First-principles data

When Ti(NMe2)4 adsorbed on Si(100)-(2×1), with one F on each dimer atom (coverage 0.85 per nm², reacted: split into TiC6H18N3F (with F from the surface, unbound) and C2H6N (on Si), 1 Ti-N bond opened) is calculated with rev-vdW-DF2//r²SCAN+rVV10 (remark: not checked against measurements; other products may be lower), the energy of reactive adsorption from the gas phase, negative for exothermic adsorption is -1.60 eV.